Computed values

hafnium trisulfide (P21/m), La incorporated on the Hf sublattice (La_Hf), 1 in 8 | r2SCAN+D3(BJ) | net μ_spin per cell: 1 μ_B | largest on-site spin moment: 0.078 μ_B
InGa5AsSb5 (P3m1), neutral Sb monovacancy (V_Sb) (site 5 of 5), 36-atom cell | DFT-LDA (remark: doubtful) | net μ_spin per cell: 0.406 μ_B | largest on-site spin moment: 0.067 μ_B